Simulation summary

[r2SCAN+rVV10] rhombohedral Tl2SnAs2O6 (R-3m): formation energy = -1.4 eV per atom
[r2SCAN] rhombohedral Nb5W3(10-11) surface (R-3m): surface energy = 3.0 J/m²
[r2SCAN] body-centered cubic elemental magnesium: density = 1.79 g/cm³, cohesive energy = 1.68 eV/atom, states at Fermi level = 0.381 per eV per atom [experiment: Mg (hex, P63/mmc): density 1.74 g/cm³; Mg (hexagonal, P63/mmc): cohesive energy 1.51 eV per atom]
[r2SCAN] double perovskite La2MgGeO6: formation energy = -3.1 eV per atom
[r2SCAN] Ca4Cu3Al (Cm): mean energy of a set of vacancies = 0.87 eV
[r2SCANh] monoclinic FeCo2Sn4 (C2/m) (remark: the magnetic order is undecided): largest atomic moment = 2.85 μB, magnetisation = 0.54 T, lead of parallel spins over the best other order = 46 meV per magnetic atom
[r2SCAN+rVV10] triclinic LiTeBr4(1-10) surface (P-1): surface energy = 0.2 J/m²
[r2SCAN+rVV10] 2H-LiNbS2: formation energy = -1.5 eV per atom
[r2SCAN] Han purple (BaCuSi2O6) (I4/mmm), (001) slab: surface energy = 0.6 J/m²
[r2SCAN] Ti2V2C3 (R-3m): volume = 10 Å³ per atom
[r2SCAN] monoclinic Co3Sn5Ge(010) surface (C2/m): surface energy = 0.9 J/m²
[a search for surface states (r2SCAN)] chalcopyrite copper aluminum selenide (remark: may differ on a face or cut of like energy): theoretical reach of empty surface states into the gap = 0.00 eV, theoretical reach of filled surface states into the gap = 0.00 eV, theoretical part of the gap that surface states fill = 0.00 eV